Relaxed structures from a DFT study of vanadium on Sn's site in free-standing monolayer 1T-SnS2

They can include metastable forms and reference structures, such as a clean host or a free molecule. Learned potentials proposed many of the starting structures, and made any amorphous part.

A slab (S72Sn35V, net moment 1 μB), relaxed in HSE06:
108
Lattice="21.9573 0 0 -10.9787 19.0156 0 0 0 19" pbc="T T F"
S 18.178 4.314 7.881
S 12.828 13.585 7.873
S 7.285 16.88 7.936
S 9.152 1.047 8.043
S 1.835 1.061 8.041
S 5.535 1.07 8.028
S 12.81 1.055 8.032
S 16.454 1.059 7.993
S 20.214 1.083 8.036
S 7.357 4.244 8.012
S 10.991 4.23 8.03
S 14.608 4.225 8.014
S 3.692 4.255 8.029
S 5.48 7.405 8.043
S 9.161 7.404 8.029
S 12.8 7.392 8.027
S 16.464 7.42 8.035
S 10.966 10.534 8.01
S 14.657 10.545 8.033
S 7.317 10.566 8.031
S 5.471 13.72 8.012
S 9.142 13.729 7.992
S 3.636 16.893 8.013
S 11.042 16.962 8.033
S 0.031 4.133 8.107
S -1.827 7.377 8.072
S 1.824 7.373 8.084
S 3.634 10.544 8.059
S -3.663 10.558 8.084
S -0.005 10.552 8.087
S -5.504 13.749 8.069
S -1.839 13.735 8.085
S 1.799 13.718 8.058
S -3.681 16.907 8.081
S -0.028 16.887 8.058
S -7.377 16.966 8.102
Sn 19.928 3.259 9.198
Sn 12.789 15.628 9.188
V 10.946 18.996 9.284
Sn 16.42 3.154 9.445
Sn 10.943 12.644 9.44
Sn 5.488 15.847 9.438
Sn 9.136 15.88 9.415
Sn 7.342 18.991 9.417
Sn 7.327 0.018 9.511
Sn 3.672 0.134 9.497
Sn 1.951 3.111 9.496
Sn 5.567 3.214 9.454
Sn 9.178 3.172 9.485
Sn 12.805 3.163 9.485
Sn 0.013 6.309 9.544
Sn 3.678 6.334 9.512
Sn 10.981 6.34 9.489
Sn 14.628 6.338 9.482
Sn 7.337 6.363 9.485
Sn 18.273 6.37 9.478
Sn -1.825 9.502 9.535
Sn 1.827 9.497 9.534
Sn 5.487 9.512 9.496
Sn 9.142 9.509 9.483
Sn 12.803 9.499 9.479
Sn 16.464 9.505 9.515
Sn 14.654 12.639 9.473
Sn -3.66 12.683 9.533
Sn -0.004 12.674 9.535
Sn 3.652 12.674 9.497
Sn 7.306 12.686 9.459
Sn -1.839 15.849 9.532
Sn 1.824 15.842 9.497
Sn -5.504 15.871 9.539
Sn 0.003 19.012 9.497
Sn 3.66 19.001 9.461
S 18.366 2.163 10.832
S 11.054 14.835 10.824
S 9.214 17.993 10.757
S 7.36 2.136 10.94
S 11.002 2.121 10.947
S 14.648 2.102 10.927
S -1.857 5.169 10.881
S 5.529 5.305 10.939
S 9.169 5.292 10.937
S 12.81 5.279 10.937
S 16.482 5.266 10.907
S 7.336 8.474 10.946
S 10.978 8.459 10.935
S 14.635 8.454 10.947
S 5.501 11.627 10.938
S 9.145 11.637 10.923
S 12.804 11.639 10.902
S -7.428 14.828 10.873
S 3.677 14.802 10.928
S 7.327 14.797 10.886
S 1.842 17.962 10.939
S 5.495 17.961 10.888
S 3.838 2.222 10.974
S 1.843 5.207 10.968
S -3.666 8.432 10.972
S 0 8.428 10.99
S 3.659 8.433 10.967
S -5.514 11.625 10.97
S -1.83 11.617 10.988
S 1.827 11.613 10.974
S -3.683 14.806 10.987
S -0.006 14.792 10.973
S -5.54 17.999 10.966
S -1.847 17.966 10.966
S 0.496 1.476 11.127
S -9.456 18.712 11.126

A slab (S72Sn35V, charge -1, net moment 2 μB), relaxed in HSE06:
108
Lattice="21.9573 0 0 -10.9787 19.0156 0 0 0 19" pbc="T T F"
S 9.147 1.05 8.048
S 12.81 1.049 8.049
S 0 4.236 8.039
S 3.651 4.222 8.05
S 7.315 4.223 8.043
S 10.979 4.222 8.04
S 14.642 4.223 8.043
S 18.306 4.222 8.05
S 5.483 7.396 8.049
S 9.146 7.397 8.041
S 12.811 7.396 8.04
S 16.475 7.396 8.049
S 7.314 10.569 8.05
S 10.978 10.568 8.043
S 14.643 10.569 8.048
S -7.31 16.896 8.039
S 7.31 16.895 8.041
S 1.777 1.022 8.087
S 5.482 1.049 8.05
S 16.475 1.049 8.051
S 20.181 1.023 8.088
S -1.826 7.4 8.055
S 1.826 7.4 8.056
S -3.654 10.566 8.059
S 0 10.566 8.065
S 3.655 10.566 8.06
S -5.482 13.733 8.054
S -1.827 13.731 8.064
S 1.827 13.731 8.065
S 5.482 13.733 8.056
S 9.147 13.743 8.051
S 12.81 13.743 8.05
S -3.655 16.896 8.053
S 0 16.896 8.058
S 3.656 16.896 8.055
S 10.978 16.968 8.091
V 0 -0.002 9.497
Sn 3.6 0 9.496
Sn 7.299 0 9.498
Sn 10.979 0 9.5
Sn 14.658 0 9.499
Sn 18.357 0.001 9.497
Sn -1.801 3.116 9.494
Sn 1.8 3.116 9.494
Sn 5.47 3.158 9.491
Sn 9.143 3.166 9.489
Sn 12.814 3.166 9.489
Sn 16.487 3.158 9.492
Sn -3.649 6.32 9.499
Sn 0 6.315 9.505
Sn 3.649 6.32 9.499
Sn 7.314 6.335 9.49
Sn 10.979 6.338 9.485
Sn 14.644 6.335 9.489
Sn -5.489 9.507 9.5
Sn -1.83 9.5 9.511
Sn 1.83 9.5 9.512
Sn 5.489 9.507 9.501
Sn 9.149 9.514 9.49
Sn 12.808 9.514 9.49
Sn -7.329 12.693 9.498
Sn -3.665 12.68 9.51
Sn 0 12.676 9.516
Sn 3.665 12.68 9.512
Sn 7.329 12.693 9.499
Sn 10.979 12.698 9.491
Sn -1.835 15.849 9.509
Sn 1.835 15.849 9.51
Sn -9.176 15.897 9.497
Sn -5.507 15.858 9.503
Sn 5.507 15.858 9.505
Sn 9.176 15.897 9.498
S 0 2.046 10.9
S 7.321 2.118 10.942
S 10.979 2.118 10.941
S 14.636 2.119 10.943
S -1.831 5.268 10.943
S 1.831 5.268 10.944
S 5.496 5.281 10.943
S 9.151 5.283 10.936
S 12.806 5.283 10.936
S 16.462 5.281 10.943
S 7.324 8.449 10.942
S 10.979 8.449 10.937
S 14.633 8.449 10.941
S -5.497 11.619 10.95
S 9.153 11.617 10.944
S 12.804 11.617 10.943
S -7.33 14.794 10.944
S 7.33 14.794 10.946
S -9.203 17.992 10.903
S -5.499 17.965 10.943
S -1.833 17.965 10.95
S 5.499 17.966 10.945
S 9.203 17.993 10.904
S 3.668 2.119 10.952
S 18.289 2.119 10.953
S -3.664 8.445 10.951
S 0 8.444 10.957
S 3.664 8.444 10.952
S -1.833 11.619 10.96
S 1.833 11.619 10.961
S 5.497 11.619 10.952
S -3.665 14.793 10.955
S 0 14.793 10.96
S 3.665 14.793 10.956
S 10.979 14.782 10.951
S 1.832 17.966 10.95

A slab (S72Sn35V, charge +2, net moment 1 μB), relaxed in r2SCAN+rVV10:
108
Lattice="21.931 0 0 -10.9655 18.9928 0 0 0 19" pbc="T T F"
S 18.171 4.292 7.906
S 12.807 13.583 7.891
S 9.149 1.046 8.035
S 12.804 1.048 8.041
S 1.798 1.05 8.037
S 5.504 1.058 8.007
S 16.47 1.051 8.025
S 3.675 4.242 8.008
S 7.35 4.241 7.995
S 10.979 4.222 8.019
S 14.603 4.223 8.014
S 5.481 7.399 8.042
S 9.146 7.396 8.021
S 12.795 7.387 8.02
S 16.445 7.406 8.04
S 10.957 10.533 8.009
S 14.639 10.532 8.036
S 7.312 10.564 8.048
S 9.147 13.766 8.048
S 7.327 16.856 8.022
S 11.112 17.021 8.048
S 20.229 1.06 8.133
S 0.03 4.127 8.125
S -1.81 7.363 8.09
S 1.815 7.358 8.094
S -3.648 10.549 8.095
S -0.001 10.537 8.104
S 3.642 10.541 8.083
S -5.485 13.733 8.081
S -1.833 13.714 8.098
S 1.819 13.705 8.087
S 5.477 13.711 8.067
S -7.345 16.937 8.09
S -3.671 16.88 8.077
S -0.007 16.871 8.07
S 3.655 16.873 8.051
Sn 12.839 15.599 9.247
V 10.957 18.898 9.233
Sn 19.911 3.285 9.273
Sn 5.561 3.207 9.448
Sn 7.327 0.014 9.512
Sn 3.684 0.112 9.486
Sn 1.956 3.136 9.485
Sn 9.167 3.17 9.486
Sn 12.787 3.163 9.498
Sn 16.397 3.165 9.47
Sn 3.679 6.332 9.524
Sn 7.331 6.35 9.488
Sn 10.969 6.33 9.492
Sn 14.608 6.334 9.494
Sn 18.248 6.373 9.507
Sn -5.481 9.492 9.537
Sn 5.481 9.492 9.527
Sn 9.136 9.489 9.5
Sn 12.791 9.481 9.491
Sn -7.277 12.608 9.498
Sn 7.289 12.646 9.523
Sn 10.944 12.617 9.455
Sn 1.819 15.821 9.54
Sn 5.456 15.818 9.519
Sn 0.004 18.99 9.516
Sn 3.648 18.983 9.507
Sn 7.307 18.973 9.489
Sn 0.016 6.325 9.579
Sn -1.819 9.496 9.567
Sn 1.829 9.49 9.568
Sn -3.643 12.661 9.562
Sn 0.001 12.658 9.57
Sn 3.644 12.652 9.551
Sn -5.462 15.839 9.563
Sn -1.823 15.827 9.555
Sn 9.047 15.81 9.573
S 9.239 17.981 10.8
S 18.357 2.146 10.896
S -1.835 5.18 10.944
S 16.457 5.259 10.945
S 12.782 11.634 10.937
S -7.391 14.812 10.932
S 11.048 14.869 10.86
S 7.334 2.129 10.952
S 10.979 2.114 10.972
S 14.643 2.108 10.968
S 3.786 2.193 10.973
S 1.824 5.181 10.998
S 5.518 5.283 10.956
S 9.148 5.279 10.955
S 12.8 5.276 10.962
S -3.656 8.423 11.017
S -0.001 8.415 11.041
S 3.657 8.412 11.01
S 7.325 8.449 10.976
S 10.972 8.449 10.962
S 14.612 8.44 10.977
S -5.495 11.611 11.013
S -1.831 11.601 11.037
S 1.829 11.597 11.032
S 5.485 11.594 11.004
S 9.157 11.633 10.967
S -3.673 14.78 11.031
S -0.003 14.776 11.025
S 3.657 14.775 11.006
S 7.289 14.754 11.017
S -1.843 17.949 10.997
S 1.833 17.942 10.989
S 5.504 17.944 10.969
S -5.551 17.974 10.983
S 0.473 1.349 11.109
S -9.44 18.585 11.082

A slab (S72Sn35V, charge +2, net moment 1 μB), relaxed in rev-vdW-DF2:
108
Lattice="22.0974 0 0 -11.0487 19.1369 0 0 0 19" pbc="T T F"
S 18.309 4.329 7.9
S 12.902 13.686 7.883
S 5.544 1.069 8.014
S 9.214 1.056 8.04
S 12.896 1.057 8.04
S 16.589 1.059 8.017
S 3.692 4.271 8.029
S 7.399 4.274 8.005
S 11.058 4.255 8.022
S 14.711 4.257 8.011
S 12.889 7.444 8.02
S 9.211 7.453 8.027
S 16.569 7.466 8.04
S 11.036 10.615 8.01
S 14.748 10.614 8.036
S 7.376 16.968 8.02
S 11.211 17.186 8.019
S 1.792 1.061 8.052
S 20.406 1.056 8.13
S 0.04 4.167 8.124
S -1.823 7.424 8.095
S 1.827 7.417 8.107
S 5.517 7.454 8.054
S -3.676 10.63 8.1
S -0.002 10.619 8.114
S 3.666 10.621 8.094
S 7.363 10.645 8.054
S -5.524 13.837 8.082
S -1.848 13.819 8.104
S 1.83 13.809 8.094
S 5.514 13.812 8.075
S 9.211 13.88 8.055
S -3.697 17.01 8.08
S -0.01 16.999 8.074
S 3.677 17.001 8.051
S -7.39 17.065 8.076
Sn 12.939 15.725 9.243
V 11.049 19.047 9.197
Sn 20.068 3.313 9.279
Sn 7.381 0.015 9.538
Sn 11.051 0 9.539
Sn 3.713 0.112 9.509
Sn 1.959 3.16 9.535
Sn 5.597 3.232 9.479
Sn 9.234 3.195 9.511
Sn 12.883 3.189 9.517
Sn 16.522 3.189 9.48
Sn 7.384 6.399 9.516
Sn 11.05 6.379 9.513
Sn 14.717 6.383 9.511
Sn 18.384 6.423 9.525
Sn 9.203 9.562 9.524
Sn 12.886 9.555 9.509
Sn -7.334 12.706 9.515
Sn 7.34 12.74 9.55
Sn 11.026 12.717 9.471
Sn 5.49 15.94 9.54
Sn 3.674 19.129 9.523
Sn 7.361 19.115 9.497
Sn 0.012 6.377 9.608
Sn 3.702 6.38 9.558
Sn -1.836 9.57 9.595
Sn 1.84 9.563 9.599
Sn 5.519 9.564 9.556
Sn 16.572 9.565 9.56
Sn 3.668 12.749 9.58
Sn -3.672 12.758 9.587
Sn -0.002 12.756 9.598
Sn -1.838 15.949 9.58
Sn 1.829 15.943 9.564
Sn 9.096 15.925 9.614
Sn -5.504 15.959 9.581
S 9.348 18.134 10.795
S 18.504 2.167 10.92
S 11.14 14.998 10.886
S 7.388 2.146 10.998
S 11.062 2.133 11.013
S 14.757 2.126 11.003
S 3.812 2.209 11.03
S -1.854 5.217 10.98
S 5.559 5.323 11.006
S 9.217 5.321 10.999
S 12.896 5.317 11
S 16.58 5.297 10.979
S 7.38 8.516 11.022
S 11.054 8.516 11.002
S 14.719 8.504 11.015
S 9.228 11.728 11.008
S 12.876 11.726 10.973
S -7.455 14.928 10.96
S 3.681 14.892 11.049
S -5.592 18.108 11.024
S -1.858 18.087 11.041
S 1.847 18.082 11.029
S 5.546 18.084 11.004
S 0.442 1.369 11.117
S 1.832 5.229 11.054
S -3.689 8.487 11.059
S -0.006 8.483 11.091
S 3.683 8.478 11.061
S -5.542 11.701 11.054
S -1.849 11.691 11.084
S 1.84 11.689 11.081
S 5.525 11.683 11.052
S -3.704 14.894 11.073
S -0.006 14.891 11.07
S 7.333 14.865 11.069
S -9.554 18.727 11.074

A slab (S72Sn35V, charge +1), relaxed in rev-vdW-DF2:
108
Lattice="22.0974 0 0 -11.0487 19.1369 0 0 0 19" pbc="T T F"
S 1.727 0.997 7.964
S 5.475 1.038 8.044
S 16.622 1.039 8.045
S 20.37 0.997 7.965
S 9.194 1.056 8.03
S 12.903 1.056 8.031
S 3.636 4.222 8.044
S 7.352 4.244 8.015
S 11.049 4.248 8.015
S 14.746 4.244 8.016
S 18.461 4.222 8.045
S -0.001 4.253 8.039
S 5.512 7.434 8.03
S 9.203 7.444 8.014
S 12.894 7.444 8.014
S 16.585 7.434 8.03
S -3.68 10.633 8.046
S 3.68 10.633 8.046
S 7.366 10.645 8.03
S 11.049 10.647 8.015
S 14.731 10.645 8.03
S 9.21 13.875 8.043
S 12.887 13.875 8.043
S -7.365 17.011 8.037
S 0 17.007 8.046
S 7.364 17.011 8.038
S 11.048 17.14 7.966
S -1.836 7.435 8.051
S 1.836 7.435 8.051
S 0 10.629 8.054
S -5.527 13.829 8.05
S -1.844 13.822 8.054
S 1.843 13.822 8.054
S 5.527 13.829 8.051
S -3.692 17.009 8.051
S 3.691 17.009 8.052
V 0 0.002 8.927
Sn 11.049 0 9.52
Sn 5.515 3.184 9.498
Sn 9.205 3.19 9.501
Sn 12.893 3.19 9.501
Sn 16.582 3.184 9.498
Sn -3.681 6.378 9.527
Sn 0 6.4 9.546
Sn 3.68 6.378 9.526
Sn 7.365 6.376 9.501
Sn 11.049 6.379 9.493
Sn 14.732 6.376 9.501
Sn -5.525 9.568 9.519
Sn -1.843 9.573 9.539
Sn 1.843 9.573 9.539
Sn 5.525 9.568 9.519
Sn 9.209 9.57 9.501
Sn 12.888 9.57 9.501
Sn -7.365 12.76 9.526
Sn -3.68 12.754 9.538
Sn 0 12.758 9.539
Sn 3.679 12.754 9.539
Sn 7.365 12.76 9.526
Sn 11.049 12.768 9.497
Sn -5.507 15.937 9.545
Sn -1.837 15.946 9.539
Sn 1.837 15.946 9.539
Sn 5.506 15.937 9.546
Sn -3.685 19.135 9.526
Sn 3.685 19.135 9.527
Sn -1.804 3.216 9.568
Sn 1.803 3.216 9.567
Sn -9.167 15.968 9.564
Sn 9.167 15.968 9.564
Sn -7.363 19.091 9.566
Sn 7.363 19.091 9.567
S 0 1.87 10.766
S -9.427 18.201 10.767
S 9.427 18.201 10.767
S 3.637 2.1 10.981
S 7.347 2.127 10.992
S 11.048 2.13 10.991
S 14.75 2.127 10.992
S 18.461 2.1 10.981
S -1.828 5.312 11.036
S 1.828 5.311 11.035
S 5.516 5.299 10.991
S 9.204 5.314 10.983
S 12.893 5.314 10.983
S 16.581 5.299 10.992
S -3.686 8.499 11.012
S 0 8.509 11.028
S 3.686 8.499 11.012
S 7.369 8.503 10.99
S 11.048 8.508 10.983
S 14.728 8.503 10.99
S -5.532 11.696 11.012
S -1.843 11.694 11.025
S 1.842 11.694 11.025
S 5.532 11.696 11.012
S 9.218 11.71 10.991
S 12.88 11.71 10.991
S -7.364 14.899 11.034
S -3.68 14.882 11.027
S 0 14.885 11.026
S 3.679 14.882 11.028
S 7.364 14.899 11.034
S 11.049 14.937 10.98
S -5.535 18.064 11.035
S -1.846 18.079 11.013
S 1.846 18.08 11.013
S 5.535 18.064 11.036

A slab (S72Sn35V, net moment 1 μB), relaxed in rev-vdW-DF2:
108
Lattice="22.0974 0 0 -11.0487 19.1369 0 0 0 19" pbc="T T F"
S 5.508 1.054 8.035
S 9.201 1.058 8.036
S 12.897 1.058 8.038
S 16.589 1.054 8.038
S 7.355 4.25 8.034
S 14.742 4.25 8.036
S 11.049 4.251 8.03
S 5.512 7.439 8.049
S 9.203 7.446 8.033
S 12.894 7.445 8.033
S 16.585 7.438 8.05
S 7.364 10.644 8.045
S 11.049 10.642 8.029
S 14.733 10.643 8.044
S 9.207 13.864 8.049
S 12.891 13.864 8.049
S -7.366 16.981 8.029
S -3.687 17.006 8.046
S 0.001 17.006 8.048
S 3.687 17.007 8.049
S 7.364 16.982 8.032
S 11.048 17.116 7.956
S 1.743 1.01 8.07
S 20.352 1.011 8.071
S 3.646 4.233 8.064
S 18.45 4.233 8.066
S -0.001 4.255 8.061
S -1.837 7.439 8.066
S 1.836 7.439 8.066
S -3.678 10.631 8.059
S 0 10.63 8.065
S 3.678 10.631 8.06
S -5.521 13.822 8.058
S -1.841 13.819 8.059
S 1.842 13.819 8.06
S 5.52 13.822 8.06
V 11.046 19.021 9.133
Sn 7.352 0.002 9.522
Sn 11.048 0.002 9.524
Sn 14.745 0.002 9.526
Sn 5.508 3.181 9.516
Sn 9.202 3.188 9.513
Sn 12.895 3.188 9.515
Sn 16.589 3.182 9.519
Sn -3.675 6.365 9.544
Sn 3.674 6.364 9.544
Sn 7.361 6.376 9.519
Sn 11.048 6.379 9.511
Sn 14.736 6.376 9.521
Sn -5.523 9.566 9.534
Sn 5.522 9.566 9.535
Sn 9.208 9.573 9.516
Sn 12.889 9.573 9.516
Sn -7.367 12.766 9.534
Sn -3.682 12.756 9.545
Sn 0 12.757 9.546
Sn 3.682 12.756 9.548
Sn 7.366 12.767 9.536
Sn 11.049 12.775 9.502
Sn -5.519 15.949 9.54
Sn -1.841 15.949 9.537
Sn 1.841 15.949 9.538
Sn 5.519 15.949 9.543
Sn -7.404 19.129 9.515
Sn 7.403 19.129 9.518
Sn -1.798 3.171 9.581
Sn 1.798 3.168 9.578
Sn 0 6.374 9.556
Sn -1.841 9.564 9.55
Sn 1.841 9.564 9.55
Sn -9.174 15.982 9.562
Sn 9.175 15.983 9.56
S -9.405 18.175 10.831
S 9.407 18.176 10.833
S 0 1.922 10.869
S 3.674 2.118 11.008
S 7.359 2.127 11.001
S 11.048 2.131 11
S 14.738 2.128 11.004
S 18.424 2.118 11.011
S -1.833 5.31 11.044
S 1.833 5.308 11.042
S 5.527 5.307 11.01
S 9.208 5.316 10.998
S 12.888 5.316 10.999
S 16.57 5.308 11.012
S -3.687 8.5 11.026
S 0 8.507 11.036
S 3.687 8.499 11.026
S 7.372 8.507 11.006
S 11.048 8.51 10.997
S 14.725 8.508 11.006
S -5.532 11.696 11.021
S -1.843 11.696 11.031
S 1.843 11.695 11.032
S 5.532 11.695 11.023
S 9.219 11.71 11.001
S 12.879 11.71 11.001
S -7.363 14.893 11.035
S -3.682 14.888 11.025
S -0.001 14.889 11.025
S 3.682 14.888 11.027
S 7.364 14.894 11.036
S 11.048 14.932 10.982
S -5.551 18.076 11.007
S -1.849 18.08 11.009
S 1.848 18.08 11.011
S 5.55 18.077 11.011

A slab (S72Sn35V, charge -1, net moment 2 μB), relaxed in rev-vdW-DF2:
108
Lattice="22.0974 0 0 -11.0487 19.1369 0 0 0 19" pbc="T T F"
S 5.514 1.057 8.017
S 9.204 1.056 8.017
S 12.894 1.056 8.018
S 16.584 1.057 8.018
S 3.672 4.246 8.016
S 11.049 4.249 8.009
S 14.735 4.25 8.011
S 18.425 4.246 8.017
S 0 4.265 8.01
S 7.363 4.25 8.01
S -1.837 7.445 8.021
S 1.837 7.445 8.021
S 5.517 7.442 8.014
S 9.205 7.443 8.007
S 12.893 7.443 8.007
S 16.581 7.441 8.014
S -3.678 10.634 8.02
S 0 10.634 8.024
S 3.679 10.634 8.021
S 7.362 10.638 8.013
S 11.049 10.636 8.007
S 14.736 10.638 8.012
S -5.519 13.825 8.02
S -1.839 13.821 8.025
S 1.84 13.821 8.026
S 5.519 13.825 8.022
S 9.207 13.835 8.014
S 12.89 13.834 8.013
S -7.355 17.005 8.01
S -3.682 17.006 8.022
S 0 17.006 8.024
S 3.683 17.006 8.024
S 7.355 17.005 8.011
S 1.731 1 8.088
S 20.366 1 8.089
S 11.049 17.139 8.088
V 0 0 9.5
Sn 3.626 0 9.502
Sn 7.345 0 9.501
Sn 11.049 0 9.502
Sn 14.753 0 9.503
Sn 18.471 0.001 9.503
Sn -1.813 3.14 9.502
Sn 1.813 3.14 9.502
Sn 5.506 3.179 9.492
Sn 9.201 3.186 9.493
Sn 12.896 3.186 9.493
Sn 16.591 3.179 9.493
Sn -3.672 6.361 9.5
Sn 0 6.358 9.509
Sn 3.672 6.361 9.499
Sn 7.36 6.375 9.491
Sn 11.049 6.379 9.488
Sn 14.738 6.376 9.491
Sn -5.524 9.568 9.497
Sn -1.841 9.562 9.506
Sn 1.841 9.562 9.506
Sn 5.524 9.568 9.498
Sn 9.207 9.575 9.489
Sn 12.89 9.575 9.489
Sn -7.376 12.776 9.497
Sn -3.689 12.762 9.506
Sn 0 12.758 9.509
Sn 3.689 12.761 9.507
Sn 7.376 12.776 9.498
Sn 11.049 12.779 9.488
Sn -9.236 15.996 9.5
Sn -5.543 15.958 9.508
Sn -1.847 15.951 9.508
Sn 1.848 15.951 9.509
Sn 5.543 15.958 9.51
Sn 9.235 15.997 9.5
S 0 1.999 10.914
S -9.318 18.137 10.914
S 9.318 18.137 10.914
S 3.694 2.133 10.992
S 7.366 2.132 10.979
S 11.049 2.132 10.979
S 14.731 2.132 10.98
S 18.404 2.133 10.993
S -1.841 5.304 10.985
S 1.842 5.304 10.985
S 5.529 5.314 10.978
S 9.209 5.318 10.974
S 12.888 5.318 10.974
S 16.568 5.314 10.979
S -3.687 8.499 10.983
S 0 8.502 10.989
S 3.687 8.499 10.983
S 7.37 8.503 10.976
S 11.049 8.504 10.972
S 14.727 8.504 10.975
S -5.532 11.695 10.982
S -1.844 11.693 10.989
S 1.844 11.693 10.99
S 5.532 11.694 10.983
S 9.212 11.692 10.976
S 12.886 11.692 10.975
S -7.377 14.89 10.983
S -3.687 14.886 10.989
S 0 14.886 10.991
S 3.686 14.886 10.991
S 7.377 14.889 10.985
S 11.049 14.872 10.99
S -5.535 18.079 10.985
S -1.845 18.08 10.986
S 1.845 18.08 10.987
S 5.536 18.079 10.987

A slab (S72Sn35V, charge -2, net moment 3 μB), relaxed in rev-vdW-DF2:
108
Lattice="22.0974 0 0 -11.0487 19.1369 0 0 0 19" pbc="T T F"
S 5.525 1.063 8.018
S 9.204 1.058 8.019
S 12.893 1.058 8.019
S 16.573 1.064 8.018
S 0 4.281 7.991
S 3.683 4.253 8.018
S 7.363 4.252 8.023
S 11.049 4.252 8.022
S 14.734 4.252 8.023
S 18.414 4.253 8.018
S -1.841 7.448 8.013
S 1.841 7.448 8.013
S 5.519 7.442 8.019
S 9.206 7.443 8.022
S 12.891 7.443 8.022
S 16.579 7.442 8.019
S -3.679 10.634 8.015
S 0 10.636 8.013
S 3.679 10.634 8.015
S 7.363 10.637 8.019
S 11.049 10.634 8.023
S 14.734 10.637 8.019
S -5.519 13.818 8.013
S -1.838 13.819 8.013
S 1.838 13.819 8.013
S 5.519 13.818 8.012
S 9.207 13.82 8.018
S 12.89 13.82 8.018
S -7.341 16.996 7.991
S -3.677 17.007 8.013
S 0 17.006 8.015
S 3.677 17.007 8.012
S 7.341 16.997 7.99
S 1.734 1.002 8.077
S 20.363 1.002 8.077
S 11.049 17.134 8.076
V 0 0 9.501
Sn 3.609 0 9.5
Sn 7.339 0 9.5
Sn 11.049 0 9.5
Sn 14.759 0 9.499
Sn 18.488 0 9.5
Sn -1.805 3.126 9.501
Sn 1.804 3.126 9.501
Sn 5.497 3.174 9.505
Sn 9.199 3.185 9.502
Sn 12.899 3.185 9.502
Sn 16.6 3.174 9.505
Sn 0 6.348 9.495
Sn -3.669 6.355 9.5
Sn 3.669 6.355 9.5
Sn 7.358 6.374 9.503
Sn 11.049 6.379 9.504
Sn 14.74 6.374 9.503
Sn -5.524 9.568 9.5
Sn -1.841 9.559 9.497
Sn 1.841 9.559 9.497
Sn 5.524 9.568 9.5
Sn 9.207 9.578 9.503
Sn 12.89 9.578 9.503
Sn -7.379 12.782 9.5
Sn -3.691 12.763 9.497
Sn 0 12.758 9.496
Sn 3.692 12.763 9.497
Sn 7.38 12.782 9.499
Sn 11.049 12.789 9.505
Sn -9.244 16.011 9.5
Sn -5.551 15.963 9.495
Sn -1.85 15.952 9.497
Sn 1.85 15.952 9.497
Sn 5.551 15.963 9.494
Sn 9.244 16.011 9.5
S 0 2.004 10.924
S -9.313 18.135 10.924
S 9.313 18.135 10.924
S 3.708 2.14 11.01
S 7.371 2.13 10.987
S 11.049 2.13 10.984
S 14.726 2.129 10.986
S 18.389 2.141 11.009
S -1.842 5.317 10.982
S 1.842 5.317 10.982
S 5.53 5.319 10.987
S 9.211 5.318 10.987
S 12.887 5.318 10.987
S 16.567 5.319 10.987
S -3.686 8.5 10.981
S 0 8.503 10.977
S 3.686 8.5 10.98
S 7.369 8.503 10.985
S 11.049 8.501 10.987
S 14.728 8.503 10.985
S -5.53 11.695 10.981
S -1.842 11.694 10.978
S 1.842 11.694 10.978
S 5.53 11.695 10.98
S 9.207 11.689 10.987
S 12.89 11.689 10.987
S -7.365 14.884 10.982
S -3.685 14.886 10.977
S 0 14.885 10.978
S 3.685 14.886 10.977
S 7.365 14.884 10.981
S 11.048 14.856 11.009
S -5.523 18.074 10.982
S -1.844 18.079 10.98
S 1.845 18.079 10.98
S 5.524 18.074 10.981
